Computed values

## a shorted capacitor of tetragonal (P4mm) BaTiO3 (001) between Ni-ended NiAl(001) electrodes, 17 cation planes thick, ending in TiO2, CsCl-type NiAl strained to fit the film, abrupt single-domain model, planes counted from the interface that the polarization points away from
r2SCAN+rVV10 results
remark: not checked against measurements
out-of-plane polar offset Δz(cation–anion) at cation plane 13: 0.10 Å
out-of-plane polar offset Δz(cation–anion) at cation plane 14: 0.07 Å
out-of-plane polar offset Δz(cation–anion) at cation plane 15: 0.07 Å
out-of-plane polar offset Δz(cation–anion) at cation plane 16: 0.06 Å
out-of-plane polar offset Δz(cation–anion) at cation plane 17: 0.04 Å

## shorted KNbO3 FeCAP (P4mm phase, (001) orientation) with SrO-terminated SrIrO3(001) on both sides, 17 cation planes thick, ending in NbO2, cubic perovskite SrIrO3 strained to fit the film, abrupt single-domain model, planes counted from the interface that the polarization points away from
r2SCAN+rVV10 results
remark: not checked against measurements
out-of-plane polar offset Δz(cation–anion) at cation plane 13: 0.09 Å
out-of-plane polar offset Δz(cation–anion) at cation plane 14: 0.05 Å
out-of-plane polar offset Δz(cation–anion) at cation plane 15: 0.06 Å
out-of-plane polar offset Δz(cation–anion) at cation plane 16: 0.02 Å
out-of-plane polar offset Δz(cation–anion) at cation plane 17: 0.00 Å

## metal-ferroelectric-metal stack of (001)-oriented P4mm PbTiO3 and Cu(001) electrodes at zero bias, 17 cation planes thick, ending in PbO, fcc Cu strained to fit the film, abrupt single-domain model, planes counted from the interface that the polarization points away from
r2SCAN+rVV10 results
remark: not checked against measurements; the electrode is strained by up to 8.7%
out-of-plane polar offset Δz(cation–anion) at cation plane 13: 0.37 Å
out-of-plane polar offset Δz(cation–anion) at cation plane 14: 0.28 Å
out-of-plane polar offset Δz(cation–anion) at cation plane 15: 0.37 Å
out-of-plane polar offset Δz(cation–anion) at cation plane 16: 0.29 Å
out-of-plane polar offset Δz(cation–anion) at cation plane 17: 0.34 Å

## a shorted capacitor of tetragonal (P4mm) KNbO3 (001) between TiC(001) electrodes, 16 cation planes thick, ending in NbO2 below and KO above, rock-salt TiC strained to fit the film, abrupt single-domain model, polarized away from the top interface, planes counted from the interface that the polarization points away from
r2SCAN+rVV10 results
remark: not checked against measurements; the electrode is strained by up to 8.1%
out-of-plane polar offset Δz(cation–anion) at cation plane 13: 0.02 Å
out-of-plane polar offset Δz(cation–anion) at cation plane 14: 0.03 Å
out-of-plane polar offset Δz(cation–anion) at cation plane 15: 0.01 Å
out-of-plane polar offset Δz(cation–anion) at cation plane 16: -0.05 Å

## shorted BaTiO3 FeCAP (P4mm phase, (001) orientation) with SrO-terminated SrRuO3(001) on both sides, 17 cation planes thick, ending in TiO2, cubic perovskite SrRuO3 strained to fit the film, abrupt single-domain model, with Al in place of all the outermost cations at its top interface, polarized toward the top interface, reached by spontaneous reversal from the opposite polarity, planes counted from the interface that the polarization points away from
r2SCAN+rVV10 results
remark: not checked against measurements
out-of-plane polar offset Δz(cation–anion) at cation plane 13: 0.14 Å
out-of-plane polar offset Δz(cation–anion) at cation plane 14: 0.13 Å
out-of-plane polar offset Δz(cation–anion) at cation plane 15: 0.15 Å
out-of-plane polar offset Δz(cation–anion) at cation plane 16: 0.11 Å
out-of-plane polar offset Δz(cation–anion) at cation plane 17: -0.06 Å

## shorted MIM structure with rhodium-terminated RhAl(001) plates and a (001)-oriented P4mm BaTiO3 insulator, 16 cation planes thick, ending in TiO2 below and BaO above, CsCl-type RhAl strained to fit the film, abrupt single-domain model, polarized toward the top interface, planes counted from the interface that the polarization points away from
r2SCAN+rVV10 results
remark: not checked against measurements; the electrode is strained by up to 5.7%
out-of-plane polar offset Δz(cation–anion) at cation plane 13: 0.14 Å
out-of-plane polar offset Δz(cation–anion) at cation plane 14: 0.14 Å
out-of-plane polar offset Δz(cation–anion) at cation plane 15: 0.14 Å
out-of-plane polar offset Δz(cation–anion) at cation plane 16: 0.14 Å

## a shorted capacitor of tetragonal (P4mm) KNbO3 (001) between Ni-ended NiAl(001) electrodes, 17 cation planes thick, ending in NbO2, CsCl-type NiAl strained to fit the film, abrupt single-domain model, planes counted from the interface that the polarization points away from
r2SCAN+rVV10 results
remark: not checked against measurements
out-of-plane polar offset Δz(cation–anion) at cation plane 13: 0.11 Å
out-of-plane polar offset Δz(cation–anion) at cation plane 14: 0.05 Å
out-of-plane polar offset Δz(cation–anion) at cation plane 15: 0.06 Å
out-of-plane polar offset Δz(cation–anion) at cation plane 16: 0.02 Å
out-of-plane polar offset Δz(cation–anion) at cation plane 17: 0.03 Å

## metal-ferroelectric-metal stack of (001)-oriented P4mm BaTiO3 and Pt(001) electrodes at zero bias, 17 cation planes thick, ending in TiO2, at -3% biaxial strain, fcc Pt strained to fit the film, abrupt single-domain model, planes counted from the interface that the polarization points away from
r2SCAN+rVV10 results
remark: not checked against measurements
out-of-plane polar offset Δz(cation–anion) at cation plane 13: 0.22 Å
out-of-plane polar offset Δz(cation–anion) at cation plane 14: 0.22 Å
out-of-plane polar offset Δz(cation–anion) at cation plane 15: 0.22 Å
out-of-plane polar offset Δz(cation–anion) at cation plane 16: 0.19 Å
out-of-plane polar offset Δz(cation–anion) at cation plane 17: 0.27 Å

## metal-ferroelectric-metal stack of (001)-oriented P4mm KNbO3 and Pd(001) electrodes at zero bias, 17 cation planes thick, ending in KO, fcc Pd strained to fit the film, abrupt single-domain model, planes counted from the interface that the polarization points away from
r2SCAN+rVV10 results
remark: not checked against measurements
out-of-plane polar offset Δz(cation–anion) at cation plane 13: 0.07 Å
out-of-plane polar offset Δz(cation–anion) at cation plane 14: 0.12 Å
out-of-plane polar offset Δz(cation–anion) at cation plane 15: 0.05 Å
out-of-plane polar offset Δz(cation–anion) at cation plane 16: 0.14 Å
out-of-plane polar offset Δz(cation–anion) at cation plane 17: -0.15 Å

## shorted PbTiO3 FeCAP (P4mm phase, (001) orientation) with SrO-terminated SrRuO3(001) on both sides, 17 cation planes thick, ending in TiO2, cubic perovskite SrRuO3 strained to fit the film, abrupt single-domain model, with Hf in place of all the outermost cations at its top interface, polarized away from the top interface, planes counted from the interface that the polarization points away from
r2SCAN+rVV10 results
remark: not checked against measurements
out-of-plane polar offset Δz(cation–anion) at cation plane 13: 0.24 Å
out-of-plane polar offset Δz(cation–anion) at cation plane 14: 0.29 Å
out-of-plane polar offset Δz(cation–anion) at cation plane 15: 0.22 Å
out-of-plane polar offset Δz(cation–anion) at cation plane 16: 0.27 Å
out-of-plane polar offset Δz(cation–anion) at cation plane 17: 0.18 Å

## shorted PbZr0.5Ti0.5O3 FeCAP (P4mm phase, (001) orientation) with SrO-terminated SrIrO3(001) on both sides, 17 cation planes thick, ending in (Zr,Ti)O2, ordered alloy, cubic perovskite SrIrO3 strained to fit the film, abrupt single-domain model, planes counted from the interface that the polarization points away from
r2SCAN+rVV10 results
remark: not checked against measurements
out-of-plane polar offset Δz(cation–anion) at cation plane 13: 0.28 Å
out-of-plane polar offset Δz(cation–anion) at cation plane 14: 0.37 Å
out-of-plane polar offset Δz(cation–anion) at cation plane 15: 0.28 Å
out-of-plane polar offset Δz(cation–anion) at cation plane 16: 0.36 Å
out-of-plane polar offset Δz(cation–anion) at cation plane 17: 0.25 Å

## a shorted capacitor of tetragonal (P4mm) BaTiO3 (001) between Ir-ended IrAl(001) electrodes, 16 cation planes thick, ending in TiO2 below and BaO above, CsCl-type IrAl strained to fit the film, abrupt single-domain model, polarized away from the top interface, planes counted from the interface that the polarization points away from
r2SCAN+rVV10 results
remark: not checked against measurements; the electrode is strained by up to 6.2%
out-of-plane polar offset Δz(cation–anion) at cation plane 13: 0.10 Å
out-of-plane polar offset Δz(cation–anion) at cation plane 14: 0.11 Å
out-of-plane polar offset Δz(cation–anion) at cation plane 15: 0.07 Å
out-of-plane polar offset Δz(cation–anion) at cation plane 16: 0.14 Å

## a shorted capacitor of tetragonal (P4mm) PbTiO3 (001) between IrO2-ended SrIrO3(001) electrodes, 17 cation planes thick, ending in PbO, cubic perovskite SrIrO3 strained to fit the film, abrupt single-domain model, planes counted from the interface that the polarization points away from
r2SCAN+rVV10 results
remark: not checked against measurements
out-of-plane polar offset Δz(cation–anion) at cation plane 13: 0.36 Å
out-of-plane polar offset Δz(cation–anion) at cation plane 14: 0.28 Å
out-of-plane polar offset Δz(cation–anion) at cation plane 15: 0.35 Å
out-of-plane polar offset Δz(cation–anion) at cation plane 16: 0.28 Å
out-of-plane polar offset Δz(cation–anion) at cation plane 17: 0.29 Å

## a shorted capacitor of tetragonal (P4mm) KNbO3 (001) between SrO-ended SrRuO3(001) electrodes, 17 cation planes thick, ending in NbO2, cubic perovskite SrRuO3 strained to fit the film, abrupt single-domain model, planes counted from the interface that the polarization points away from
r2SCAN+rVV10 results
remark: not checked against measurements
out-of-plane polar offset Δz(cation–anion) at cation plane 13: 0.09 Å
out-of-plane polar offset Δz(cation–anion) at cation plane 14: 0.05 Å
out-of-plane polar offset Δz(cation–anion) at cation plane 15: 0.06 Å
out-of-plane polar offset Δz(cation–anion) at cation plane 16: 0.01 Å
out-of-plane polar offset Δz(cation–anion) at cation plane 17: -0.01 Å

## metal-ferroelectric-metal stack of (001)-oriented P4mm PbZr0.5Ti0.5O3 and Al(001) electrodes at zero bias, 17 cation planes thick, ending in PbO, ordered alloy, fcc Al strained to fit the film, abrupt single-domain model, planes counted from the interface that the polarization points away from
r2SCAN+rVV10 results
remark: not checked against measurements; an electrode reconstructed
out-of-plane polar offset Δz(cation–anion) at cation plane 13: 0.45 Å
out-of-plane polar offset Δz(cation–anion) at cation plane 14: 0.34 Å
out-of-plane polar offset Δz(cation–anion) at cation plane 15: 0.43 Å
out-of-plane polar offset Δz(cation–anion) at cation plane 16: 0.35 Å
out-of-plane polar offset Δz(cation–anion) at cation plane 17: 0.33 Å

## shorted MIM structure with ruthenium-terminated RuAl(001) plates and a (001)-oriented P4mm KNbO3 insulator, thickness 17 cation planes, terminated by NbO2, RuAl in the CsCl structure strained to match the ferroelectric, abrupt junctions, single-domain state, plane 1 at the interface that P points away from
r2SCAN+rVV10 results
remark: not checked against measurements; the electrode is strained by up to 5.8%
out-of-plane polar offset Δz(cation–anion) at cation plane 13: 0.11 Å
out-of-plane polar offset Δz(cation–anion) at cation plane 14: 0.06 Å
out-of-plane polar offset Δz(cation–anion) at cation plane 15: 0.10 Å
out-of-plane polar offset Δz(cation–anion) at cation plane 16: 0.04 Å
out-of-plane polar offset Δz(cation–anion) at cation plane 17: 0.13 Å

## metal-ferroelectric-metal stack of (001)-oriented P4mm KNbO3 and Rh(001) electrodes at zero bias, 17 cation planes thick, ending in NbO2, fcc Rh strained to fit the film, abrupt single-domain model, planes counted from the interface that the polarization points away from
r2SCAN+rVV10 results
remark: not checked against measurements
out-of-plane polar offset Δz(cation–anion) at cation plane 13: 0.11 Å
out-of-plane polar offset Δz(cation–anion) at cation plane 14: 0.06 Å
out-of-plane polar offset Δz(cation–anion) at cation plane 15: 0.09 Å
out-of-plane polar offset Δz(cation–anion) at cation plane 16: 0.01 Å
out-of-plane polar offset Δz(cation–anion) at cation plane 17: 0.11 Å

## shorted PbTiO3 FeCAP (P4mm phase, (001) orientation) with SrO-terminated SrVO3(001) on both sides, 17 cation planes thick, ending in TiO2, cubic perovskite SrVO3 strained to fit the film, abrupt single-domain model, planes counted from the interface that the polarization points away from
r2SCAN+rVV10 results
remark: not checked against measurements
out-of-plane polar offset Δz(cation–anion) at cation plane 13: 0.23 Å
out-of-plane polar offset Δz(cation–anion) at cation plane 14: 0.28 Å
out-of-plane polar offset Δz(cation–anion) at cation plane 15: 0.20 Å
out-of-plane polar offset Δz(cation–anion) at cation plane 16: 0.22 Å
out-of-plane polar offset Δz(cation–anion) at cation plane 17: 0.12 Å

## metal-ferroelectric-metal stack of (001)-oriented P4mm BaTiO3 and Fe(001) electrodes at zero bias, 17 cation planes thick, ending in TiO2, bcc Fe strained to fit the film, abrupt single-domain model, planes counted from the interface that the polarization points away from
r2SCAN+rVV10 results
remark: not checked against measurements
out-of-plane polar offset Δz(cation–anion) at cation plane 13: 0.12 Å
out-of-plane polar offset Δz(cation–anion) at cation plane 14: 0.10 Å
out-of-plane polar offset Δz(cation–anion) at cation plane 15: 0.11 Å
out-of-plane polar offset Δz(cation–anion) at cation plane 16: 0.10 Å
out-of-plane polar offset Δz(cation–anion) at cation plane 17: 0.05 Å

## metal-ferroelectric-metal stack of (001)-oriented P4mm PbTiO3 and Pt(001) electrodes at zero bias, 17 cation planes thick, ending in PbO, fcc Pt strained to fit the film, single domain, with Ba in place of all the outermost cations at its top interface, polarized toward the top interface, planes counted from the interface that the polarization points away from
r2SCAN+rVV10 results
remark: not checked against measurements
out-of-plane polar offset Δz(cation–anion) at cation plane 13: 0.34 Å
out-of-plane polar offset Δz(cation–anion) at cation plane 14: 0.26 Å
out-of-plane polar offset Δz(cation–anion) at cation plane 15: 0.35 Å
out-of-plane polar offset Δz(cation–anion) at cation plane 16: 0.24 Å
out-of-plane polar offset Δz(cation–anion) at cation plane 17: 0.50 Å

## a shorted capacitor of tetragonal (P4mm) BaTiO3 (001) between Ag(001) electrodes, 16 cation planes thick, ending in TiO2 below and BaO above, fcc Ag strained to fit the film, abrupt single-domain model, polarized toward the top interface, planes counted from the interface that the polarization points away from
r2SCAN+rVV10 results
remark: not checked against measurements
out-of-plane polar offset Δz(cation–anion) at cation plane 13: 0.13 Å
out-of-plane polar offset Δz(cation–anion) at cation plane 14: 0.12 Å
out-of-plane polar offset Δz(cation–anion) at cation plane 15: 0.12 Å
out-of-plane polar offset Δz(cation–anion) at cation plane 16: 0.14 Å